Computed values

1. Y₄Ni₃Ir (Pmm2): r2SCAN majority-minus-minority spin polarisation of the current 0.00 %, lowest plasma frequency ωp along any direction 2.38 eV, highest Drude plasma frequency along any direction 4.22 eV, resistivity–mean free path product 15.3 10⁻¹⁶ Ω m², best-axis resistivity scaling figure of merit ρ0 × λ 11.6 10⁻¹⁶ Ω m², worst-axis ρλ product 33.8 10⁻¹⁶ Ω m²
2. TaCo2Al5 (I4/mmm): r2SCAN majority-minus-minority spin polarisation of the current 0.00 %, lowest plasma frequency ωp along any direction 1.74 eV, highest Drude plasma frequency along any direction 2.00 eV, resistivity–mean free path product 57.2 10⁻¹⁶ Ω m², best-axis resistivity scaling figure of merit ρ0 × λ 44.6 10⁻¹⁶ Ω m², worst-axis ρλ product 66.7 10⁻¹⁶ Ω m²
3. Hf₅Al₃ (P6₃/mcm): r2SCAN majority-minus-minority spin polarisation of the current -5 %, lowest plasma frequency ωp along any direction 2.31 eV, highest Drude plasma frequency along any direction 2.63 eV, resistivity–mean free path product 21.2 10⁻¹⁶ Ω m², best-axis resistivity scaling figure of merit ρ0 × λ 17.2 10⁻¹⁶ Ω m², worst-axis ρλ product 24.1 10⁻¹⁶ Ω m²
4. Rh₅Ge₂Si (Pbam): r2SCAN majority-minus-minority spin polarisation of the current 0.00 %, lowest plasma frequency ωp along any direction 2.01 eV, highest Drude plasma frequency along any direction 2.96 eV, resistivity–mean free path product 19.5 10⁻¹⁶ Ω m², best-axis resistivity scaling figure of merit ρ0 × λ 16.0 10⁻¹⁶ Ω m², worst-axis ρλ product 29.0 10⁻¹⁶ Ω m²
5. YCu6Al6 (Immm): r2SCAN majority-minus-minority spin polarisation of the current 0.00 %, lowest plasma frequency ωp along any direction 4.82 eV, highest Drude plasma frequency along any direction 6.29 eV, resistivity–mean free path product 14.5 10⁻¹⁶ Ω m², best-axis resistivity scaling figure of merit ρ0 × λ 10.6 10⁻¹⁶ Ω m², worst-axis ρλ product 17.9 10⁻¹⁶ Ω m²
6. C15 LuIr₂: r2SCAN majority-minus-minority spin polarisation of the current 0.00 %, lowest plasma frequency ωp along any direction 2.71 eV, highest Drude plasma frequency along any direction 2.71 eV, resistivity–mean free path product 21.9 10⁻¹⁶ Ω m², best-axis resistivity scaling figure of merit ρ0 × λ 21.9 10⁻¹⁶ Ω m², worst-axis ρλ product 21.9 10⁻¹⁶ Ω m²
7. GdIrIn (P6̄2m): r2SCAN majority-minus-minority spin polarisation of the current 0.00 %, lowest plasma frequency ωp along any direction 2.05 eV, highest Drude plasma frequency along any direction 3.17 eV, resistivity–mean free path product 25.4 10⁻¹⁶ Ω m², best-axis resistivity scaling figure of merit ρ0 × λ 16.3 10⁻¹⁶ Ω m², worst-axis ρλ product 35.2 10⁻¹⁶ Ω m²
8. Hf₂PdAl₃ (P6₃/mmc): r2SCAN majority-minus-minority spin polarisation of the current -24 %, lowest plasma frequency ωp along any direction 2.98 eV, highest Drude plasma frequency along any direction 4.43 eV, resistivity–mean free path product 15.8 10⁻¹⁶ Ω m², best-axis resistivity scaling figure of merit ρ0 × λ 10.3 10⁻¹⁶ Ω m², worst-axis ρλ product 21.6 10⁻¹⁶ Ω m²
9. YNi₅Al₇ (Imm2): r2SCAN majority-minus-minority spin polarisation of the current 0.00 %, lowest plasma frequency ωp along any direction 2.09 eV, highest Drude plasma frequency along any direction 3.51 eV, resistivity–mean free path product 27.2 10⁻¹⁶ Ω m², best-axis resistivity scaling figure of merit ρ0 × λ 17.6 10⁻¹⁶ Ω m², worst-axis ρλ product 37.9 10⁻¹⁶ Ω m²
10. CeCoAl₄ (Pmma): r2SCAN majority-minus-minority spin polarisation of the current 7 %, lowest plasma frequency ωp along any direction 1.69 eV, highest Drude plasma frequency along any direction 1.74 eV, resistivity–mean free path product 48.8 10⁻¹⁶ Ω m², best-axis resistivity scaling figure of merit ρ0 × λ 42.3 10⁻¹⁶ Ω m², worst-axis ρλ product 56.3 10⁻¹⁶ Ω m²
11. MoAl₆ (Cmcm): r2SCAN majority-minus-minority spin polarisation of the current 0.00 %, lowest plasma frequency ωp along any direction 3.00 eV, highest Drude plasma frequency along any direction 3.71 eV, resistivity–mean free path product 21.7 10⁻¹⁶ Ω m², best-axis resistivity scaling figure of merit ρ0 × λ 16.5 10⁻¹⁶ Ω m², worst-axis ρλ product 28.8 10⁻¹⁶ Ω m²
12. YCu₂Si₂ (I4/mmm): r2SCAN majority-minus-minority spin polarisation of the current 0.00 %, lowest plasma frequency ωp along any direction 4.89 eV, highest Drude plasma frequency along any direction 5.02 eV, resistivity–mean free path product 16.2 10⁻¹⁶ Ω m², best-axis resistivity scaling figure of merit ρ0 × λ 14.6 10⁻¹⁶ Ω m², worst-axis ρλ product 17.2 10⁻¹⁶ Ω m²